Computed values

PbSbS2Br (C2/m), (100) surface, 20.5 Å film; WC; EA 4.1 eV